InP, film, in (100) orientation,, ca. 14 Å thick, outermost phosphorus exchanged for arsenic; DFT-r2SCAN; theoretical direct band gap: 1.246 eV
orthorhombic LaPdGa2Si (100) surface (Imm2), 6.3 Å thick layer; DFT-HSE06; electronic density of states near the Fermi level (within about 0.2 eV): 0.529 states/eV per atom
monoclinic RbK2SnSb3 (010) surface (Cm), 8.6 Å thick layer; TASK; IP: 3.2 eV
monoclinic LiFeAs2O7 (C2), silicon-for-arsenic substitution (SiAs), on 1 of 6 sublattice sites; DFT-PBEsol; total magnetic moment per cell: 14 μ_B; maximum site-projected spin moment: 3.905 μ_B
Mg5Cu (P-62m), (10-10) surface, 18.4 Å film; DFT-HSE06; electronic density of states near the Fermi level (within about 0.2 eV): 0.333 states/eV per atom
cubic Mo6PtAg (Pm-3), nickel-for-platinum substitution (NiPt), on 1 of 4 sublattice sites; DFT-r2SCAN; lattice parameter a: 4.991 angstrom; ⟨d⟩ from the doped site to its 12 NNs: 2.732 angstrom; relative variation of the volume per atom: -0.782 %
cubic Ti3Ge (Pm-3n); v2-sregTM; electronic density of states near the Fermi level (within about 0.4 eV): 1.399 states/eV per atom
monoclinic Mg4W3TeO16 (C2); DFT-HSE06; theoretical energy gap: 4.7 eV
rhombohedral Ca3ZrTa3N8 (R-3m), neutral vacant tantalum site (VTa), 30-atom supercell, elemental reference states; DFT-r2SCAN; formation energy: 10.0 eV
orthorhombic Ti6NbBi (Amm2); DFT-HSE06; electronic density of states near the Fermi level (within about 0.4 eV): 0.715 states/eV per atom; modulus of rigidity (Hill average): 44.23 GPa; polycrystalline Young's modulus (Hill): 118.5 GPa; Poisson's ratio (Hill): 0.339; aggregate compressional wave velocity VP: 5.165 km/s; shear sound speed (polycrystalline): 2.548 km/s
cubic PdCu4In (F-43m), neutral palladium-on-indium antisite defect (PdIn), 24-atom supercell, elemental reference states; DFT-PBEsol; formation energy: 0.3 eV
YRu2CP (Cmcm); DFT-PBEsol; heat of formation: -0.7 eV per atom